Calculated properties

Fe2Ir (Cmcm, orthorhombic), (001) surface plane, film 8.0 angstroms in thickness | PBEsol (remark: not the ground state; doubtful) | density of states within about 0.2 eV of the Fermi level: 1.235 states/eV per atom | spin polarisation near the Fermi level: 1.66 % | largest spin moment on one atom: 2.476 μB
TiTa2W4 (C2/m, monoclinic) | optPBE-vdW | density of states within about 0.2 eV of the Fermi level: 0.797 states/eV per atom
Ti4RhPd (P4/mmm, tetragonal) | HSE12s | density of states within about 0.2 eV of the Fermi level: 0.483 states/eV per atom
TiRh8, (110) slab, around 11 Å thick, {100} surface in the parent cubic setting | BLYP | density of states within about 0.2 eV of the Fermi level: 1.388 states/eV per atom
Sr2Ga2Al (C2/m, monoclinic) | SOGGA | density of states within about 0.2 eV of the Fermi level: 0.552 states/eV per atom
PdHg (P2_13, cubic), (001) surface plane, film 10.4 angstroms in thickness | HSE06 | density of states within about 0.2 eV of the Fermi level: 0.220 states/eV per atom
LaOsGe3 (I4mm, tetragonal) | WC | density of states within about 0.2 eV of the Fermi level: 0.382 states/eV per atom
Zr5In3 (Fmmm, orthorhombic) | HSE06 | density of states within about 0.2 eV of the Fermi level: 0.768 states/eV per atom
SrY4Rh5 (P4/mmm, tetragonal), (110) surface plane, film 4.8 angstroms in thickness | HSE06 (remark: doubtful) | density of states within about 0.2 eV of the Fermi level: 0.369 states/eV per atom
Ir2CoAl, (11-20) slab, thickness ~8 Å, Ag replacing the outermost Al atoms | BEEF-vdW | density of states within about 0.2 eV of the Fermi level: 1.109 states/eV per atom | spin polarisation near the Fermi level: -19.79 % | largest spin moment on one atom: 1.603 μB
MnNiCu2 (I4/mmm, tetragonal) | r2SCAN | density of states within about 0.2 eV of the Fermi level: 0.370 states/eV per atom | mean Fermi velocity: 6.049 10⁵ m/s | spin polarisation near the Fermi level: -18.80 % | largest spin moment on one atom: 3.764 μB
Hf2MoRu (P4/mmm, tetragonal), (110) surface plane, film 11.4 angstroms in thickness | r2SCAN+SOC | density of states within about 0.2 eV of the Fermi level: 1.072 states/eV per atom
MgPtPdAl (F-43m, cubic), (110) surface plane, film 4.4 angstroms in thickness | HISS | density of states within about 0.2 eV of the Fermi level: 0.375 states/eV per atom
BaLa5Sb6 (C2/m, monoclinic), (010) surface plane, film 20.8 angstroms in thickness | HSE06 (remark: doubtful: the cells may differ in a second way, such as a distortion that only some of them made, so their differences needn't come from the stated change) | density of states within about 0.2 eV of the Fermi level: 0.250 states/eV per atom
CaCuZnAl (R3m, rhombohedral), (11-20) surface plane, film 8.5 angstroms in thickness | BLYP | density of states within about 0.2 eV of the Fermi level: 0.509 states/eV per atom
Sr2CuO2ClBr (I4mm, tetragonal), (100) surface plane, film 7.9 angstroms in thickness | HSE06 | density of states within about 0.2 eV of the Fermi level: 0.229 states/eV per atom
NiBiTe (Pmn2_1, orthorhombic), (100) surface plane, film 11.9 angstroms in thickness | r2SCAN | density of states within about 0.2 eV of the Fermi level: 0.597 states/eV per atom
Ti5In2Bi (I4/mmm, tetragonal) | HISS | density of states within about 0.2 eV of the Fermi level: 0.534 states/eV per atom
RhPt5, (100) slab, thickness ~10 Å, Ir replacing the outermost Pt atoms | PBEsol | density of states within about 0.2 eV of the Fermi level: 1.674 states/eV per atom
BaPtAl2 (Cmcm, orthorhombic), (001) surface plane, film 11.0 angstroms in thickness | r2SCAN | density of states within about 0.2 eV of the Fermi level: 0.564 states/eV per atom
Zr6SnBi2 (P-62m, hexagonal), (10-10) surface plane, film 13.3 angstroms in thickness | SOGGA | density of states within about 0.2 eV of the Fermi level: 0.974 states/eV per atom
Co2Pd6Ni (Fmmm), (100) surface, 3.8 Å film | HSE06 (remark: doubtful: the cells may be in different spin or electronic states, so their differences needn't come from the stated change) | density of states within about 0.2 eV of the Fermi level: 0.271 states/eV per atom | spin polarisation near the Fermi level: 3.07 % | largest spin moment on one atom: 2.552 μB
Ta2MoPd (P4/mmm, tetragonal), (110) surface plane, film 9.1 angstroms in thickness | HSE06 (remark: doubtful) | density of states within about 0.2 eV of the Fermi level: 0.485 states/eV per atom
Mg4Au2In (R-3m, rhombohedral), (10-11) surface plane, film 4.0 angstroms in thickness | r2SCAN (remark: doubtful) | density of states within about 0.2 eV of the Fermi level: 0.375 states/eV per atom